Simulation summary

Formula	Space group	System	Theory	Result
wurtzite gallium mononitride	-	pair made of interstitial gallium and a substitutional phosphorus impurity at the nitrogen site, charge +3, Cs symmetry, local vibrational mode: the highest of 3, mainly a stretch of Ga-P, in a phonon gap	r2SCAN	KE(defect P)/KE(mode) 0.73; kinetic energy fraction of the mode localized on a Ga neighbor at 2.23 Å from the defect P 0.15; kinetic energy fraction of the mode localized on a Ga neighbor at 2.25 Å from the defect P 0.02; tilt of the defect P atom's oscillation direction away from the c-axis 70 degrees
4H-carborundum	-	pair made of a substitutional oxygen impurity at the carbon site and antisite carbon on the silicon sublattice, 4H polytype, charge +1, Cs symmetry, local vibrational mode: the 3rd highest of 3, mostly of atoms other than the defect's C and O, in a phonon gap	r2SCAN	fractional contribution to the mode kinetic energy from one C neighbor 1.57 Å from the defect's C 0.20; kinetic-energy fraction of the mode carried by the higher-contributing of 2 C atoms 1.58 Å from the defect's C 0.12; normalized kinetic energy distribution (KED) weight of the C atom contributing most to the mode out of 3 nearby 0.10; fraction of the mode's kinetic energy on a nearby C atom (2nd largest contribution among 3 such atoms) 0.10; E$_{kin}$(atom)/E$_{kin}$(mode) for C at 1.58 Å from the defect C (smaller ratio of 2 such atoms) 0.07; fraction of the mode's kinetic energy on a nearby C atom (3rd largest contribution among 3 such atoms) 0.03
zincblende gallium monophosphide	-	pair made of a substitutional silicon impurity at the gallium site and a substitutional nitrogen impurity at the phosphorus site, charge 0, C3v symmetry, local vibrational mode: the highest of 2, shared by the defect's N and Si	r2SCAN	KE(defect N)/KE(mode) 0.65; KE(defect Si)/KE(mode) 0.33; displacement angle θ relative to ⟨111⟩ (defect N) 0 degrees
zincblende indium monophosphide	-	pair made of a substitutional nitrogen impurity at the phosphorus site and a substitutional magnesium impurity at the indium site, charge -1, C3v symmetry, local vibrational mode: the 3rd highest of 4, in a phonon gap	r2SCAN	mode kinetic energy fraction on In at 2.23 Å from the defect N atom (2nd highest value among 3 such neighbors) 0.04; KE(In)/KE(mode) for In at 2.23 Å from defect N (3rd highest ratio of 3 such atoms) 0.04; displacement angle θ relative to ⟨111⟩ (defect Mg) 5 degrees
HfZrO4	Pc	N on O's site next to Sr on Hf's site, polar orthorhombic phase, Hf and Zr in alternate (001) planes, charge +2, at a 3-fold site of O, C1 symmetry, local vibrational mode: the highest of 2	r2SCAN	KE(defect N)/KE(mode) 0.59; mode kinetic energy fraction on O at 1.34 Å from the defect's N 0.26; mode kinetic energy fraction on O at 1.36 Å from the defect's N 0.15
ZB gallium monoarsenide	-	pair made of a substitutional oxygen impurity at the arsenic site and antisite arsenic on the gallium sublattice, charge +1, C3v symmetry, local vibrational mode: the only one, 2-fold degenerate	r2SCAN	KE(defect O)/KE(mode) 0.92; maximum kinetic energy distribution (KED) fraction among the 3 gallium atoms 2.00 Å from the defect's oxygen 0.02; fraction of the mode's kinetic energy on a Ga atom 2.00 Å from the defect's O atom (2nd largest fraction among 3 such atoms) 0.02; fraction of the mode's kinetic energy on a Ga atom 2.00 Å from the defect's O atom (3rd largest fraction among 3 such atoms) 0.02